First-principles data

According to r2SCAN with spin–orbit coupling, tetragonal AgBi2CuO2Se2 (#115) (remark: The undoped crystal's own electrons and holes change the coefficient by 10 μV/K or more up to 10¹⁹ per cm³ at 600 K and up to 10²⁰ at 900 K, and the second set's often at heavier doping and lower temperature too. Those values, of which some even have their sign reversed, hang on the gap, and on giving electrons and holes the same relaxation time. r2SCAN usually makes a gap too narrow. HSE06 gives these bands a gap of 0.83 eV) has a relaxation-time-normalized electrical conductivity of the undoped crystal at room temperature of 0.0012 ×10¹⁸ per Ω m s, a relaxation-time-normalized electrical conductivity of the undoped crystal at 600 K of 0.17 ×10¹⁸ per Ω m s and a relaxation-time-normalized electrical conductivity of the undoped crystal at 900 K of 1.1 ×10¹⁸ per Ω m s.